DFT-r2SCAN gives TiAsTe (Immm) a logarithmic moment ω<sub>log</sub> of the Eliashberg spectral function at the r2SCAN level of 18.5 meV and an electron–phonon coupling constant times mean square phonon energy in r2SCAN of 58 meV².

DFT-r2SCAN predicts that HfTiN<sub>2</sub> (R-3m) has a logarithmic moment ω<sub>log</sub> of the Eliashberg spectral function at the r2SCAN level of 26.7 meV, a defect-free London length λ<sub>L</sub> with the r2SCAN functional of 37 nm, a coherence length ξ of the defect-free superconductor calculated with the r2SCAN functional of 51 nm, a r2SCAN superconducting gap anisotropy on the Fermi surface of 49 % and an electron–phonon coupling constant times mean square phonon energy in r2SCAN of 1079 meV².